First-principles data

Ta2VFe2Co in #12
functional: r2SCAN+SOC
remark: doubtful
magnetic moment: 0.8 μB per atom